When Li$_{2}$AgSb in F$\bar{4}$3m, no. 216 is calculated with WC (remark: doubtful: the gap is so narrow that the bands may be crossed or inverted), the calculated band gap is 0.1 eV.

When Ca$_{2}$SiGeO$_{6}$ in Fm$\bar{3}$m, no. 225 (superlattice period 1 + 1) is calculated with DFT-PBEsol, the ΔH$_{f}$ is -2.7 eV per atom.

We ran PET-OMat-S (machine-learned potential) on YLuNi4Sb2 in P-6m2 (1 + 1 superlattice) and found that its incompressibility is 114 GPa.

When HfZrGe4 in Amm2 (1 + 1 superlattice) is calculated with DFT (r2SCAN), the cell volume per atom is 18 Å³/atom.

We ran rev-vdW-DF2 on an atomically thin sheet of Ag$_{2}$BrI (bilayer, one layer rotated by 180°, I directly above Br) and found that its interlayer binding energy E$_{b}$ of the two sheets is 0.134 J m-2.

When Hf$_{2}$FeIr in Fm$\bar{3}$m, no. 225 is calculated with SevenNet-0 (machine-learned potential), the cell volume per atom is 17 Å³/atom.

We ran DFT (r2SCAN) on Mo$_{2}$AsP in Pmm2, no. 25 (superlattice period 1 + 1) and found that its mass density is 8.078 g/cm^3, its mean NN distance is 2.474 Å, its lattice parameter along the a axis is 3.249 Å, its lattice constant b is 3.283 Å, its lattice parameter c is 5.741 Å and its mean P–neighbor distance (6 nearest neighbors) is 2.461 Å.

We ran PET-OMAD-S (machine-learned potential) on MoWB in P4/nbm (2 + 2 superlattice) and found that its ΔH$_{f}$ is -0.3 eV per atom.

We ran DFT (r2SCAN) on AgAl in P2$_{1}$/m, no. 11 and found that its mean Ag–neighbor distance (6 nearest neighbors) is 2.730 Å.

When Cr$_{2}$Rh in Fd$\bar{3}$m, no. 227 is calculated with PET-OMat-S (machine-learned potential), the ΔH$_{f}$ is 0.0 eV per atom.

We ran DFT (r2SCAN) on MgCo$_{2}$Zn$_{3}$SnSi in P3m1, no. 156 (superlattice period 2 + 2) and found that its mass density is 6.784 g/cm^3, its mean NN distance is 2.480 Å, its lattice parameter along the a axis is 4.099 Å, its lattice parameter c is 16.32 Å, its mean Si–neighbor distance (3 nearest neighbors) is 2.368 Å and its mean Sn–neighbor distance (3 nearest neighbors) is 2.370 Å.

When ScAlSb$_{2}$ in P6$_{3}$mc, no. 186 is calculated with DFT (r2SCAN), the cell volume per atom is 28 Å³/atom.